* the aqueous cleavage of the Ge-Ge bond of Ge(OH)2-Ge on an edge of a ten-atom cage cut from germanium and capped with H, as on a (100) face (a cluster model of germanium) by HF2⁻, 3 further explicit waters, etchant at 1 mol/L, associative path: PBE0-D3(BJ)/SMD//B3LYP-D4 (remark: this method missed its lab check; ωB97M-V's barriers for Ge and SiGe are far above those from measured etch rates) overall free-energy barrier ΔG‡ (25 °C, largest climb from the reactants or any earlier minimum) 113.1 kJ mol⁻¹, log10 of the pseudo-first-order Eyring rate constant per bond in s⁻¹ at 25 °C and 1 mol/L etchant -7.0
* Cl substituting for Si at the coincidence interface of B20 CoSi(001) with TiN(001), one solute atom per 0.77 nm², matched at 4:9 surface cells, rotated by 0°, TiN strained by -2.4% and -2.4%: r2SCAN meta-GGA (remark: not checked against measurements; an idealized interface, with no sites tried inside the TiN; r2SCAN probably overstates its magnetism; the host has moments that may be an artifact; the interface was relaxed in a higher electronic state) lowest segregation energy, referenced to a substitutional site in bulk CoSi (negative values favour segregation) -3.22 eV
* BN [F-43m], interstitial Ag, in the lowest form on its migration path: GGA-PBEsol (remark: not checked against measurements) ΔV_rel (q = +1, EF = EV) 21.2 Å3, relaxation volume in charge state +1 with the Fermi level at the conduction band minimum 21.6 Å3
* gaseous AlO2, name: aluminium dioxide: binary-encounter-Bethe (BEB) theory on Hartree-Fock orbitals with an ωB97M-V threshold (remark: not checked against measurements) total electron-impact ionization cross section at 12 eV 0.260 Å², total electron-impact ionization cross section at 15 eV 0.908 Å², total electron-impact ionization cross section at 20 eV 2.07 Å²
* wurtzite GaN [P63mc], Al on Ga's site next to Mn on Ga's site, charge -1, spin 5/2, about C1 symmetry, nucleus: Ga with 4 N at 1.90 to 1.96 Å, 3.2 Å from the atom with the most spin, mean of 2 alike: DD-PBE0 on HSE06 geometries ⁶⁹Ga nuclear quadrupole coupling eQV_zz/h -12.7 MHz, Voronoi atomic spin population ρ 0.011 electrons
* solid Er(C5H4SiMe3)3 (C5H4SiMe3 has SMILES C[Si](C)(C)c1cc[cH-]c1), molecular crystal, space group Pbca, 8 formula units per primitive cell, an ordered model of a disordered crystal: r²SCAN-D4//rev-vdW-DF2 (remark: the same calculation in rev-vdW-DF2 missed its lab check on differences between like compounds) electronic energy change on sublimation (no vibrational terms) 132.3 kJ mol⁻¹, subl. enthalpy (298 K, ΔE_static − 2RT approximation) 127.3 kJ mol⁻¹, DFT-D4 dispersion term in the electronic sublimation energy 96.5 kJ mol⁻¹
* amorphous In2O3 (a-In2O3), In atom (bonded to 6 O; 3.84 Å from the defect) at interstitial H (charge -1; as a hydroxyl; nearest metals In at 2.6 Å, In at 2.7 Å, In at 2.8 Å, In at 3.5 Å and In at 3.6 Å): LAK on r²SCAN geometries (remark: such values missed their lab check, which had only other elements; a learned potential made the glass; the structure isn't a minimum in HSE06; it may ionize in a larger cell; metals trap two of the electrons, and in HSE06 such forms are almost never as stable as charge +1; includes a lasting rearrangement of the glass) ¹¹⁵In C_Q -145 MHz
* amorphous HfO2 with 6.7 F per nm², surface O atom (bonded to O and 3 Hf; 4.7 Å below the adsorbate-free surface's top heavy atom; one of 2 alike) beside reacted ClF3 (split into ClF2 (on Hf) and F (on Hf)), coverage 0.84 per nm²: HSE06 ΔSCF on r²SCAN+rVV10 geometries (remark: its lab check passed, but had no case like this; one small patch, and a learned potential made the glass; the surface is metastable, as it has a lower form; other products may be lower; less sure, as electrons probably drifted into a level that the hole pulls down) O 1s binding energy (referenced to the vacuum level of the adsorbate-free surface, calibrated to one measured line) 538.24 eV, ΔBE(O 1s) vs. the substrate peak 2.61 eV
* orthorhombic Pca2₁ ZrO2, +1% biaxial strain relative to the polar phase's (011) plane, lowest-energy orientation for this phase: GGA-PBEsol (remark: not checked against measurements) energy relative to the polar o-phase (Pca2_1) film 0.0 meV per formula unit
* outward migration of boron at the Rh(211) stepped surface, initial state: most stable subsurface site down to 2.15 Å, final state: most stable surface site, 1.4 B atoms nm⁻²: BEEF-vdW + harmonic transition-state theory on rescaled rev-vdW-DF2 geometries and vibrations (remark: not checked against measurements) log₁₀[k(200 °C)/s⁻¹] 7.8, log₁₀[k(300 °C)/s⁻¹] 8.8, log₁₀[k(400 °C)/s⁻¹] 9.4
* amorphous GeO2, over 5 cells of 108 atoms: r²SCAN+rVV10 (remark: a learned potential made the glass) density 3.62 g/cm³
* Si, substitutional Ag impurity (AgSi), +1 charge state, spin-1, near-Cs symmetry: HSE06 hybrid DFT (remark: the ground state is unsure) integrated spin density summed over all Ag sites 0.30 electrons, integrated spin density summed over all Si sites 1.69 electrons
* gas-phase dissociative electron attachment e⁻ + SiEt(NMe2)2 → SiEt(NMe2)⁻ + NMe2: CCSD(T)//ωB97X-D3(BJ) (remark: not checked against measurements) thermochemical reaction threshold ΔE(0 K) 2.34 eV
* gaseous CoH2Cl, name: chlorodihydridocobalt: binary-encounter-Bethe (BEB) theory on G0W0 levels//ωB97X-D3(BJ) (remark: not checked against measurements; a ground state's spin is unsure; a species has a lower, rearranged form) Maxwellian-averaged ionization rate coefficient at an electron temperature of 2 eV 1.8e-16 m³/s, Maxwellian-averaged ionization rate coefficient at an electron temperature of 3 eV 1.5e-15 m³/s, Maxwellian-averaged ionization rate coefficient at an electron temperature of 5 eV 1e-14 m³/s, Maxwellian-averaged ionization rate coefficient at an electron temperature of 10 eV 5.1e-14 m³/s
* (101) surface of α-cristobalite SiO2 with 4.9 Q³ silanols/nm², band of the torsion of OH2 bonded to La (mixed with the rock of OH2 bonded to La; one mode per cell) at the reacting site after the step La-O-H* + Hf(NMe2)4 → La-O-Hf(NMe2)3* + HNMe2 (earlier: LaCp3 binds at O-H and loses Cp as CpH, then H2O replaces the grafted group's Cp with OH, releasing CpH (twice)), 1.6 nm² supercell: GGA-PBEsol (remark: such values missed their lab check in r2SCAN+rVV10; another conformer than in r2SCAN+rVV10; other bonds also changed, which the equation doesn't show; the product may have lower forms) ω_harm 526 cm^-1
* MoSi2 [I4/mmm], Sb migration by the vacancy mechanism, on Si's site, paired with a vacancy of Si: optB86b-vdW on r²SCAN geometries (remark: not checked against measurements; activation energies built on it missed their lab check) activation energy for migration within the (001) plane 0.90 eV, upper limit on the migration energy for diffusion in all three dimensions 1.64 eV, highest saddle-point energy for solute jumps, relative to the most stable solute–vacancy pair 0.77 eV
* bulk InAs (F-43m) in which 1.56% of the indium sites are occupied by mercury (impurity density 2.8×10²⁰ cm⁻³), periodically arranged neutral impurities, cell dimensions from r2SCAN+rVV10 for the undoped crystal, no spin-orbit interaction: TASK on r²SCAN geometries (remark: not checked against measurements) valence band maximum minus Fermi energy for the pristine crystal with an equal number of holes in the rigid-band picture 0.119 eV, g(EF) of the undoped host in the rigid-band model at equal hole concentration 3.6e+21 per eV per cm³
* MgO [Fm-3m], Ag on Mg's site, net spin 1 μB at charge 0 and 0 μB at charge -1: r2SCAN meta-GGA (remark: such energies were too low in their lab check) photon energy of vertical emission on electron capture at charge 0, if radiative 2.38 eV, vertical electron photoionization energy of the defect in charge state -1 4.70 eV, vertical emission energy for radiative hole capture at charge state -1 0.99 eV, vertical photoionisation energy for hole release from charge state 0 3.31 eV
* dissociation of adsorbed N2H4 into 2 adsorbed NH2 on Mo(321) at a Cl precoverage of 7.2 nm⁻², 1.11 nm² surface supercell: harmonic transition-state theory on RPBE//rev-vdW-DF2 (remark: any barrier to entering the layer is left out) log10 of the reactive sticking coefficient at 300 °C, neglecting site blocking by the layer -3.3
* an α-In2Se3-type monolayer of Al2Se2Te (Se-Al-Se-Al-Te from the bottom), the polar form is the one with its fourfold metal below, uniform polarization reversal at fixed lattice, starting with the fourfold metal below and sixfold above, s is the path length over all atoms: r²SCAN+rVV10 (remark: not checked against measurements) electrostatic potential jump across the slab at s = 2.5 Å, top minus bottom vacuum 0.43 V, electrostatic potential jump across the slab at s = 2.92 Å, top minus bottom vacuum 1.10 V, electrostatic potential jump across the slab at s = 3.24 Å, top minus bottom vacuum 1.36 V, electrostatic potential jump across the slab at s = 3.61 Å, top minus bottom vacuum 1.60 V, electrostatic potential jump across the slab at s = 3.96 Å, top minus bottom vacuum 1.78 V, electrostatic potential jump across the slab at s = 4.31 Å, top minus bottom vacuum 1.89 V
* ZrHfO4 [Pc, #7], Ag-on-Hf substitution (AgHf), total magnetization (μB): 0 for q = -1, 1 for q = -2: r2SCAN meta-GGA (remark: this method missed its lab check) trap level Et − Ev (-/2-) 1.31 eV, trap depth Ec − Et (-/2-) 3.16 eV
* non-crystalline TiSi2O6, one Kr atom, at one cell's bottleneck, in a ring of 3 Ti, 4 Si and 7 O atoms, centred 2.19 Å from the nearest atom of the undisturbed glass, closest contact Kr to O 2.66 Å: PBE0-D3(BJ) on r²SCAN+rVV10 geometries (remark: not checked against measurements; a learned potential made the glass; counted from a lower form of the glass) diffusion barrier (highest point on the lowest-barrier path through the glass, relative to the lowest-energy site) 1.91 eV
* one zirconium atom incorporated in delta-phase Ni2Si at the nickel lattice site 4.4 Å below the (100) surface terminated by nickel, b < a < c setting: BEEF-vdW on rescaled rev-vdW-DF2 geometries (remark: the same calculation in rev-vdW-DF2 missed its lab check on pure metals; the clean slab may be magnetic) Zr-on-Ni substitutional formation energy E_form with chemical potentials from the elemental solids (Ni ferromagnetic) 0.58 eV
* cubic Sc2O3 [Ia-3, #206], Pt at an interstitial site (Pt_i), lowest-energy structure on the migration pathway: GGA-PBEsol (remark: a rival form or path lies close; not checked against measurements) ΔV_rel (q = +2, EF = EV) 14.5 Å3, relaxation volume in charge state +2 with the Fermi level at the conduction band minimum 16.5 Å3